Calculated properties

Within ωB97M-V/SMD//B3LYP-D4 with no outer waters, the [Pd(H2O)4]2+ cation in aqueous media (square-planar configuration, multiplicity 1) is found to have an E_HOMO of -11.048 eV, a LUMO energy (may be a diffuse state) of -1.159 eV, a Gibbs energy of solvation in a continuum solvent of -980.7 kJ mol⁻¹ and a dipole moment about the center of mass of 3.67 D.
Within ωB97M-V/SMD//B3LYP-D4 with no outer waters, aqueous C2H2O3²⁻ (singlet; ligand, in any protonation state: glycolate) is found to have an E_HOMO of -7.994 eV, a LUMO energy (may be a diffuse state) of 1.280 eV, a Gibbs energy of solvation in a continuum solvent of -1003.6 kJ mol⁻¹ and a dipole moment about the center of mass of 3.89 D.
MoO2(H3SiO4)2(OH)⁻ (aq) (trigonal bipyramidal, singlet, ligand bound by 2 O, protonated at O ×6; ligand, in any protonation state: silicate) was studied in ωB97M-V/SMD//B3LYP-D4 with no outer waters, where its E_HOMO equals -10.619 eV, its LUMO energy (may be a diffuse state) equals -0.134 eV, its Gibbs energy of solvation in a continuum solvent equals -308.2 kJ mol⁻¹ and its dipole moment about the center of mass equals 10.73 D.
[Al(NH2OH)(H2O)5]³⁺(aq) (octahedral, singlet, ligand bound by 1 O on N, protonated at amine N; ligand, in any protonation state: hydroxylamine) was studied in ωB97M-V/SMD//B3LYP-D4 with no outer waters, where its E_HOMO equals -11.540 eV, its LUMO energy (may be a diffuse state) equals 0.208 eV, its Gibbs energy of solvation in a continuum solvent equals -1889.5 kJ mol⁻¹ and its dipole moment about the center of mass equals 2.62 D.
Within ωB97M-V/SMD//B3LYP-D4 with no outer waters, [WO2(H2PO4)(OH)(H2O)2]⁰(aq) (distorted octahedral, singlet, ligand bound by 1 phosphoryl O, protonated at phosphoryl O ×2; ligand, in any protonation state: phosphate) is found to have an E_HOMO of -10.955 eV, a LUMO energy (may be a diffuse state) of 0.556 eV, a Gibbs energy of solvation in a continuum solvent of -237.2 kJ mol⁻¹ and a molecular electric dipole moment of 19.78 D.
Within ωB97M-V/SMD//B3LYP-D4 with no outer waters, [In(C5H5N)(H2O)5]³⁺(aq) (octahedral, singlet, ligand bound by 1 ring N; ligand, in any protonation state: pyridine) is found to have an E_HOMO of -10.319 eV, a LUMO energy (may be a diffuse state) of -0.147 eV, a Gibbs energy of solvation in a continuum solvent of -1793.7 kJ mol⁻¹ and a dipole moment about the center of mass of 12.87 D.
aqueous C5H12NO2S⁺ (singlet, protonated at amine N and carboxyl O; ligand, in any protonation state: L-methioninate) was studied in ωB97M-V/SMD//B3LYP-D4 with no outer waters, where its E_HOMO equals -8.982 eV, its LUMO energy (may be a diffuse state) equals 0.781 eV, its Gibbs energy of solvation in a continuum solvent equals -290.4 kJ mol⁻¹ and its dipole moment about the center of mass equals 8.43 D.
[Fe(C2H7NO)(H2O)5]³⁺(aq) (octahedral, sextet, ligand bound by 1 alcohol O, protonated at amine N; ligand, in any protonation state: ethanolamine) was studied in ωB97M-V/SMD//B3LYP-D4 with no outer waters, where its E_HOMO equals -10.856 eV, its LUMO energy (may be a diffuse state) equals -1.420 eV, its Gibbs energy of solvation in a continuum solvent equals -1812.8 kJ mol⁻¹ and its dipole moment about the center of mass equals 12.67 D.
the [Ti(C2H7O7P2)(OH)(H2O)3]2+ cation in aqueous media (octahedral, singlet, ligand bound by 2 phosphoryl O, protonated at alcohol O and phosphoryl O ×3; ligand, in any protonation state: 1-hydroxyethane-1,1-diphosphonate) was studied in ωB97M-V/SMD//B3LYP-D4 with no outer waters, where its E_HOMO equals -10.808 eV, its LUMO energy (may be a diffuse state) equals -1.123 eV, its Gibbs energy of solvation in a continuum solvent equals -905.4 kJ mol⁻¹ and its dipole moment about the center of mass equals 20.06 D.
Within ωB97M-V/SMD//B3LYP-D4 with no outer waters, [ReO2F3(H2O)]⁰(aq) (distorted octahedral singlet complex) is found to have an E_HOMO of -12.415 eV, a LUMO energy (may be a diffuse state) of -1.734 eV, a Gibbs energy of solvation in a continuum solvent of -63.1 kJ mol⁻¹ and a molecular electric dipole moment of 5.80 D.
Within ωB97M-V/SMD//B3LYP-D4 with no outer waters, aqueous [Pt(NH3)(H2O)3]²⁺ (square planar, singlet) is found to have an E_HOMO of -10.149 eV, a LUMO energy (may be a diffuse state) of 0.309 eV, a Gibbs energy of solvation in a continuum solvent of -942.5 kJ mol⁻¹ and a dipole moment about the center of mass of 2.82 D.
[Ru(C10H8N2)(H2O)4]³⁺(aq) (octahedral, doublet, ligand bound by 2 ring N; ligand, in any protonation state: 2,2′-bipyridine) was studied in ωB97M-V/SMD//B3LYP-D4 with no outer waters, where its E_HOMO equals -9.631 eV, its LUMO energy (may be a diffuse state) equals -1.862 eV, its Gibbs energy of solvation in a continuum solvent equals -1644.7 kJ mol⁻¹ and its dipole moment about the center of mass equals 9.19 D.
the [MnCl4]²⁻ dianion in the aqueous phase (tetrahedral, sextet) was studied in ωB97M-V/SMD//B3LYP-D4 with no outer waters, where its E_HOMO equals -8.874 eV, its LUMO energy (may be a diffuse state) equals 0.763 eV, its Gibbs energy of solvation in a continuum solvent equals -692.3 kJ mol⁻¹ and its dipole moment about the center of mass equals 0.01 D.
Within ωB97M-V/SMD//B3LYP-D4 with no outer waters, the [SiO(C3H4O3)(OH)2]²⁻ dianion in the aqueous phase (tetrahedral, singlet, ligand bound by 1 alcohol O; ligand, in any protonation state: L-lactate) is found to have an E_HOMO of -9.223 eV, a LUMO energy (may be a diffuse state) of 0.943 eV, a Gibbs energy of solvation in a continuum solvent of -851.7 kJ mol⁻¹ and a dipole moment about the center of mass of 7.76 D.
Within ωB97M-V/SMD//B3LYP-D4 with no outer waters, [SeO(OH)2]⁰(aq) (S = 0 state in trigonal-pyramidal geometry) is found to have an E_HOMO of -10.622 eV, a LUMO energy (may be a diffuse state) of 0.852 eV, a Gibbs energy of solvation in a continuum solvent of -85.9 kJ mol⁻¹ and a molecular electric dipole moment of 5.19 D.
the [ScCl(H2O)7]2+ cation in aqueous media (square antiprismatic, singlet) was studied in ωB97M-V/SMD//B3LYP-D4 with no outer waters, where its E_HOMO equals -10.399 eV, its LUMO energy (may be a diffuse state) equals 0.314 eV, its Gibbs energy of solvation in a continuum solvent equals -930.1 kJ mol⁻¹ and its dipole moment about the center of mass equals 12.52 D.